Within PBE+D3(BJ), W2S3Se (P3m1) is found to have an atomic volume of 18.0 Å³/atom.
Within PBEsol, VWC2 (Pmm2) (-3% equibiaxial strain in (001)) is found to have a D(E) averaged from about 0.2 eV below to about 0.2 eV above E_F of 0.644 states/eV per atom, an average Fermi velocity of 3.240 10⁵ m/s, an elastic strain energy of 42.93 meV/atom and a direction-averaged in-plane stress σ_ip (positive for tension) of -25.10 GPa.
SrAl2TiO6 (P4/mmm) was studied in WC (remark: doubtful: it includes the strain energy of another functional's geometry), where its enthalpy of formation equals -2.92 eV/atom.
cubic SnTe was studied in PET-OMAD-S (machine-learned potential), where its polycrystalline longitudinal sound velocity equals 3.313 km s⁻¹, its transverse elastic wave velocity in the polycrystal equals 1.813 km s⁻¹ and its Debye temperature Θ_D from the average sound velocity equals 191.7 K. Experiment gives it a longitudinal speed of sound of 3005 m/s, or 3.005 km/s, a transverse speed of sound of 1750 m/s (ultrasonic pulse echo) and a Debye temperature of 170.5 K (NaCl type, 4.5e+20 carriers per cm³, from elastic constants).